Compound & System & Theory & Remark & Result \\
\hline
surface dissociation step TiCl$_{3}$* + * → TiCl$_{2}$* + Cl* on Si/Ti-terminated Ti$_{5}$Si$_{3}$(0001) & - & rev-vdW-DF2 & this method puts whole depositions too far uphill; the program warned about an electronic state & reaction energy (each species adsorbed separately) -0.57 eV \\
a-Ga-Zn-O (cation ratio Ga:Zn = 2:1) & Zn atom (bonded to 4 O at 1.98 to 2.13 Å), undefected host, quenched structure no. 4 & LAK on r2SCAN geometries & such values missed their lab check; a learned potential made the glass & quadrupole coupling C_Q of ⁶⁷Zn -21.7 MHz \\